Simulation summary

At the r2SCAN meta-GGA level, a free-standing 1.78 nm thick (110) film of Mo in Im-3m (8 atomic layers, with 7.1 H atoms/nm² adsorbed in an ordered layer on the top face, 300 K, current along [1-1-1]) (remark: not checked against measurements) shows a ballistic conductance per unit width G/W of 27.2 G₀/nm, a ballistic conductance per unit cross-sectional area of 1.18 ×10¹⁵ S/m², a ballistic conductance per area normalized to the bulk value of 0.982, a conductivity relative to bulk at the same constant relaxation time of 0.727 and a ballistic conductance ratio G/G_clean (same crystallographic direction) of 0.911. At the RPBE on rescaled r2SCAN geometries level, a free-standing 1.94 nm thick (100) film of cubic ruthenium monoaluminide in Pm-3m (13-atomic-layer slab, Al termination on both surfaces, 300 K, current ∥ [011]) (remark: not checked against measurements) shows a ballistic conductance per unit width G/W of 25.5 G₀/nm, a ballistic conductance per unit cross-sectional area of 1.01 ×10¹⁵ S/m², a ballistic conductance per area normalized to the bulk value of 0.758 and a conductivity relative to bulk at the same constant relaxation time of 0.751.